Computed values

crystal; symmetry; method; wavenumber ν̃ of the most intense IR line [cm-1]; integrated molar absorption coefficient of the strongest IR band [km/mol]; ΣI_IR [km/mol]; largest ω_LO among the polar modes [cm-1]
Bi2FeO(SeO3)2Cl3; P21/m; r²SCAN+U+rVV10 and HSE06; 501; 2077; 11480; 847
Li4Zn(NH2)6; C2221; r2SCAN; 412; 675; 5227; 3508